compound	space group	case	functional	remark	result
gas-phase dissociative ionization e⁻ + HfCpMe → HfMe⁺ + Cp + 2 e⁻	-	-	CCSD(T)//ωB97X-D3(BJ)	not checked against measurements	thermochemical threshold Eth(0 K) 10.82 eV
low-density a-InGaZnO4 (ρ = 5.24 g/cm³)	-	O atom (bonded to 1 In, 1 Ga and 1 Zn; 2.69 Å from the defect) at an O vacancy (charge 0; the missing O was bonded to 1 In, 1 Ga and 1 Zn; nearest metals In at 1.4 Å, Ga at 1.4 Å, Zn at 2.6 Å, Zn at 3.4 Å and Zn at 3.5 Å)	r2SCAN meta-GGA	such values missed their lab check; a learned potential made the glass	¹⁷O quadrupole coupling constant (C_Q) 5.38 MHz; asymmetry parameter η of the electric field gradient tensor 0.13
HfZrO4	Pc	Si on Hf's site, polar orthorhombic phase, Hf and Zr in alternate (001) planes, charge +1, spin 1/2, about C1 symmetry, nucleus: O with 1 Hf at 2.04 Å, 1 Zr at 2.14 Å and 1 O at 2.31 Å, with the most spin	HSE06 hybrid DFT	-	¹⁷O HFC principal value Aii (lowest in magnitude) 66.2 MHz; ¹⁷O principal hyperfine coupling constant (middle by magnitude) 68.2 MHz; ¹⁷O principal hyperfine coupling constant (largest in magnitude) -265 MHz; core correction A1c to the ¹⁷O Fermi-contact hyperfine coupling 95.5 MHz
diamond cubic Si	Fd-3m	Al on Si's site next to Au on Si's site, net spin 1 μB at charge +1 and 2 μB at charge 0	HISS	the spin is unsure; the carrier changes its orbital on the way; such barriers missed their lab check, and real ones can be far lower	Marcus activation energy for hole capture by the defect in charge state 0 0.02 eV
HfO2:Y (Pca2₁, 6.25% cation-site substitution, 1.56% of O sites vacant for charge balance)	-	stress-free, one quasi-random Hf30Y2O63 cell, uniform polarization reversal through the tetragonal structure	DFT-LDA	the same calculation in r2SCAN+rVV10 missed its lab check; the tetragonal structure is distorted; real films switch at far lower fields	ideal coercive field from the steepest point of the switching energy profile, forward 16.7 MV/cm; intrinsic switching field from the maximum slope of the energy path, backward 12.2 MV/cm
Al2 Li1 Pd1	Fm-3m	r2SCAN structure	r2SCAN meta-GGA	-	ρ₀λ figure of merit in the constant-mean-free-path approximation 10.8 ×10⁻¹⁶ Ω m²
the aqueous equilibrium [Al(C6H4O2)(H2O)4]⁺ + C6H4O2²⁻ ⇌ [Al(C6H4O2)2(H2O)2]⁻ + 2 H2O	-	ligand, in any protonation state: catecholate	r²SCAN-D4/SMD//B3LYP-D4 with no outer waters	the same calculation in ωB97M-V/SMD missed its lab check; the method's mean absolute error on like measurements is 8.8 log units	log₁₀ K_bind (25 °C) 32.0
titanium nitride	Fm-3m	Co-for-Ti substitution (Co_{Ti}), rich limits set by the pure elements or spontaneous vacancies, ignoring other compounds	r2SCAN meta-GGA	not checked against measurements	heat of solution of bulk cobalt at the Ti-rich limit 2.85 eV; heat of solution of bulk cobalt at the N-rich limit 0.63 eV